Calculated properties

| Crystal | Symmetry | Functional | Highest infrared-active longitudinal optical mode frequency [cm^-1] |
|---|---|---|---|
| InGa7N8 | Cm, #8 | r²SCAN | 725 |
| BaVO2(AsO4) | P21/c | r²SCAN | 993 |
| MoPO4 | Cmcm, #63 | r2SCAN+U and HSE06 | 1196 |
| NaBrO2·3H2O | P-1 | r2SCAN and r2SCAN+rVV10 | 3579 |
| TiOBr | Pmmn | r2SCAN+U+rVV10 and HSE06 | 746 |
| Dy2O2(CN2) | P-3m1, #164 | r²SCAN | 2230 |
| painite (CaAl9ZrO15(BO3)) | - | r²SCAN | 1355 |
| Sr2OI2 | Ibam, #72 | r2SCAN and r2SCAN+rVV10 | 433 |